Calculations on the neutral point defect V$_{Cu}$ in intermetallic Pd$_{2}$CuSn in P4/mmm (32-atom cell) with DFT-r2SCAN yield a near-Fermi-level density of states (DOS, window half-width ≈ 0.4 eV) of 0.451 states/eV per atom.